| Compound | Space group | Case | Theory | Work function φ [eV] |
|---|---|---|---|---|
| Ni2SbTe2 | P63/mmc | sheet, 3 layers | LDA | 4.9 |
| NbMo5 | - | thin (100)-oriented layer, approx. thickness: 8 Å, orientation: {111} (parent cubic basis), substitution: Re for outermost Mo | r2SCAN+SOC | 4.4 |
| CoPt | - | thin (001)-oriented layer, t_film ≈ 9 Å, surface ∥ parent {10-10}_hex, Si replacing the outermost Pt | PBE | 5.0 |
| vulcanite CuTe | Pmmn | sheet, 2 layers | optB86b-vdW | 4.7 |